Simulation summary

Within r2SCAN, BiIrBr6 (R3) is found to have a conduction-band effective mass of 2.10 m0.
Within HSE06, LiMgInTeO6 (R3) is found to have a theoretical minimum direct band gap of 4.10 eV, a density of 5.58 g cm⁻³ and an energy relative to competing phases of 26 meV/atom.
Li6Ca2CdO6 (R-3) was studied in r2SCAN, where its conduction-band effective mass equals 0.59 m0.
Na3PS4 (Pmn21) was studied in r²SCAN+rVV10, where its largest squared coupling factor of the longitudinal thickness mode equals 9.6 %, its maximum longitudinal piezoelectric coefficient d_33 equals 44.7 pC/N, its maximum longitudinal piezoelectric stress coefficient equals 0.42 C/m², its maximum effective transverse piezoelectric coefficient e31,f equals 0.58 C/m², its maximum piezoelectric voltage constant g_33 equals 554.4 mV m/N and its highest thin-film figure of merit for energy harvesting (e31,f²/ε) equals 6.2 GPa.
Pd8Pt11Zn5 (P4/mmm) was studied in PBEsol, where its formation energy from the elements equals -0.3 eV atom⁻¹.
In2TaSe2 (R3m) was studied in r²SCAN+rVV10, where its formation energy from the elements equals -0.6 eV atom⁻¹.
Within r²SCAN+rVV10, Na2InSn (P-3m1) is found to have a magnetic moment of 0.0 Bohr magnetons per atom.
CdAlSbTe (Pmm2) was studied in r2SCAN, where its volume equals 32 Å3/atom.